Simulation summary

MoPt2-type VPt2 (Immm), -2.25% biaxial strain in the (010) plane | WC | electronic density of states near the Fermi level (within about 0.2 eV): 0.652 states/eV per atom | Fermi-surface average of vF: 4.981 10⁵ m/s
Mo2IrNi (Pmmm) | r²SCAN+rVV10 | electronic density of states near the Fermi level (within about 0.2 eV): 0.693 states/eV per atom | Fermi-surface average of vF: 3.954 10⁵ m/s
θ-TaN (P-6m2), -0.75% biaxial strain in the (10-10) plane | r²SCAN+SOC | electronic density of states near the Fermi level (within about 0.2 eV): 0.025 states/eV per atom | total energy per atom referenced to zero strain: 3.177 meV per atom | mean biaxial stress (tension positive): -6.417 GPa
In3Zn2Sn (P4/mmm) | SOGGA | electronic density of states near the Fermi level (within about 0.2 eV): 0.431 states/eV per atom